compound & symmetry & method & elastic constant (C11) [GPa] & elastic constant (C12) [GPa] & elastic constant (C13) [GPa] & elastic constant (C22) [GPa] & elastic constant (C23) [GPa] & elastic constant (C33) [GPa] \\
\hline
FeSn(BO3)2 & P-1 & r2SCAN+U & 347 & 125 & 99.0 & 332 & 101 & 197 \\